Calculated properties

Crystal, Space group, System, Method, Remark, Substitution energy [eV]
LaPdAgAl2, Cmme, "Pb substituting for Al (5-fold site), 1 in 12", PET-OMat-S (machine-learned potential), -, 0.81
monoclinic Sn7Ge2Si7, "P2, No. 3", "bismuth substituting for tin (site 4 of 5), 1-in-14 replacement", optPBE-vdW, doubtful: it includes the strain energy of another functional's geometry, 0.97
monoclinic Bi3SbS2Te4, "Pm, No. 6", "germanium substituting for antimony, 1-in-4 replacement", PET-MAD-S 1.6+D3(BJ) (machine-learned potential), -, 0.16
Cd3HgTe4, Amm2, "In substituting for Hg, 1 in 4", PET-OMAD-S (machine-learned potential), -, -0.20
tetragonal HfTiGe, "P4/nmm, No. 129", "niobium substituting for hafnium, 1-in-8 replacement", MACE-MPA-0 (machine-learned potential), -, 0.56
LaCu10In, Pmmm, "Pd substituting for Cu (site 3 of 5), 1 in 20", MACE-MPA-0 (machine-learned potential), -, -0.67
TiAl3-type TaPd3, -, "molybdenum substituting for palladium (site 1 of 2), 1-in-27 replacement", GGA-PBEsol, -, 1.63
Sr4Zn, Pm-3m, "Al substituting for Zn, 1 in 8", PET-MAD-S 1.6 (machine-learned potential), -, 0.44
cubic TiS2, Fd-3m, "P substituting for Ti, 1 in 16", r²SCAN, -, 4.49
rhombohedral CoNi2CuAl4, "R-3m, No. 166", "silver substituting for nickel, 1-in-8 replacement", DFT-LDA, doubtful: it includes the strain energy of another functional's geometry, 1.76
Ni2Ag2In5Bi, P3m1, "Pb substituting for In (6-fold site), 1 in 15", PET-OMat-S (machine-learned potential), -, 0.53
HfSe3, P21/m, "Lu substituting for Hf, 1 in 8", HSE06+D3(BJ), -, 0.31
m-ZrO2, -, "antimony substituting for zirconium, 1-in-16 replacement", MACE-MPA-0 (machine-learned potential), -, 6.51
hexagonal In2SeS, "P6_3mc, No. 186", "aluminum substituting for indium (site 1 of 4), 1-in-24 replacement", rVV10, -, -0.57
gamma-InSe, R3m, "Fe substituting for Se (site 1 of 2), 1 in 14", r2SCAN+rVV10, -, 4.16
rhombohedral La2Y2Zr3O12, "R-3, No. 148", "scandium substituting for lanthanum, 1-in-4 replacement", r²SCAN, -, 0.43
Mn2CoSi, Pmmm, "Sb substituting for Si, 1 in 8", r²SCAN, doubtful, 2.00
rhombohedral Cd6ZnS4Se3, "R3m, No. 160", "antimony substituting for sulfur (site 3 of 4), 1-in-12 replacement", AM05, doubtful: it includes the strain energy of another functional's geometry, 2.81
monoclinic Fe3Co4NiB4, "Cm, No. 8", "manganese substituting for iron (next to 4 B, 5 Co, 3 Fe and 3 Ni), 1-in-9 replacement", r²SCAN, -, -0.42
GdVO4, I41/amd, "Ti substituting for Gd, 1 in 6", HSE, doubtful: it includes the strain energy of another functional's geometry, 3.49
cubic AgCu4Sn, "F-43m, No. 216", "lead substituting for tin, 1-in-4 replacement", MS-B86bl, doubtful: it includes the strain energy of another functional's geometry, 0.71
AgCd2InS4, I-42m, "Al substituting for In, 1 in 5", GGA-PBEsol, -, -1.27
hexagonal InGaO3, "P6_3/mmc, No. 194", "yttrium substituting for indium, 1-in-6 replacement", GGA-PBEsol, -, -4.73
rock-salt InP, Fm-3m, "Pd substituting for In, 1 in 16", HSE, -, -0.37